Simulation summary

| Crystal | Space group | System | Method | Remark | Result | observed |
|---|---|---|---|---|---|---|
| CuBiS2 | P3m1 | - | r2SCAN meta-GGA | - | near-Fermi-level density of states (DOS, window half-width ≈ 0.2 eV) 0.521 states/eV per atom; Fermi-surface average of vF 3.480 10⁵ m/s | - |
| Ti4HgPbC2 | P-6m2 | +0.5% biaxial strain in the (11-20) plane | revPBE | - | near-Fermi-level density of states (DOS, window half-width ≈ 0.2 eV) 0.395 states/eV per atom | - |
| MoWN2Br2 | P-6m2 | - | rev-vdW-DF2 | - | near-Fermi-level density of states (DOS, window half-width ≈ 0.2 eV) 0.878 states/eV per atom | - |
| Fe | Fm-3m | - | DFT (PBEsol) | doubtful | near-Fermi-level density of states (DOS, window half-width ≈ 0.2 eV) 1.599 states/eV per atom; Fermi-surface average of vF 3.775 10⁵ m/s; isotropic shear modulus μ (Hill approximation) 194.9 GPa; VRH-averaged elastic modulus E 485.1 GPa; elastic stiffness coefficient c11 471.4 GPa; elastic stiffness coefficient c12 238.9 GPa | Fe (Im-3m): shear modulus = 80 GPa (average value for common material); Fe (α, Im-3m): Young's modulus = 210 GPa (293 K) |
| HfZr2Ni3Al3 | Amm2 | +4.5% biaxial strain in the (001) plane | DFT (PBE) | - | near-Fermi-level density of states (DOS, window half-width ≈ 0.2 eV) 0.585 states/eV per atom; E(ε) − E(0) 39.49 meV per atom; avg. in-plane stress (+ = tension) 8.471 GPa | - |
| HfNbO4 | Cmmm | - | DFT (PBE) | - | near-Fermi-level density of states (DOS, window half-width ≈ 0.2 eV) 0.489 states/eV per atom; isotropic shear modulus μ (Hill approximation) 88.48 GPa; VRH-averaged elastic modulus E 233.6 GPa; ν_VRH 0.320; polycrystalline longitudinal elastic wave velocity vl 6.704 km s⁻¹; transverse sound velocity vt of the polycrystalline aggregate 3.449 km s⁻¹ | - |
| MoHfZrSi6 | P2 | - | DFT (PBEsol) | - | near-Fermi-level density of states (DOS, window half-width ≈ 0.2 eV) 0.248 states/eV per atom | - |
| PbSi4C3Ge2 | R3m | - | r2SCAN meta-GGA | - | near-Fermi-level density of states (DOS, window half-width ≈ 0.2 eV) 0.212 states/eV per atom | - |
| NiRu2 | P-3m1 | - | DFT (PBE) | - | near-Fermi-level density of states (DOS, window half-width ≈ 0.2 eV) 1.390 states/eV per atom | - |
| Ag2LaLi | P4/mmm | uniaxially strained by +0.8% along [110] | DFT (PBEsol) | - | near-Fermi-level density of states (DOS, window half-width ≈ 0.2 eV) 0.637 states/eV per atom; Fermi-surface average of vF 5.252 10⁵ m/s | - |
| NiPd3Si4 | R3 | - | DFT-LDA | - | near-Fermi-level density of states (DOS, window half-width ≈ 0.2 eV) 0.348 states/eV per atom | - |
| Al2CuAg | P3m1 | - | DFT (PBE) | - | near-Fermi-level density of states (DOS, window half-width ≈ 0.2 eV) 0.279 states/eV per atom; Fermi-surface average of vF 8.579 10⁵ m/s | - |
| In2NP | R-3m | - | DFT (PBEsol) | - | near-Fermi-level density of states (DOS, window half-width ≈ 0.2 eV) 0.289 states/eV per atom | - |
| Zr6FeTe2 | P-62m | +0.75% shear strain between [0001] and [11-20] | r2SCAN meta-GGA | - | near-Fermi-level density of states (DOS, window half-width ≈ 0.2 eV) 0.791 states/eV per atom; E(ε) − E(0) 0.295 meV per atom; shear stress σs 0.587 GPa | - |
| Ru2CaSrO6 | Amm2 | +1.6% [001] uniaxial strain, lateral dimensions fixed | DFT (PBEsol) | doubtful: the k-mesh, or the interpolation on it, may be too coarse | near-Fermi-level density of states (DOS, window half-width ≈ 0.2 eV) 0.699 states/eV per atom; electron spin polarization in an energy window around EF 0.87 %; largest local magnetic moment (spin contribution) 0.117 μB | - |
| Au2Rh2CTe | P4mm | - | vdW-DF-cx | doubtful | near-Fermi-level density of states (DOS, window half-width ≈ 0.2 eV) 0.403 states/eV per atom | - |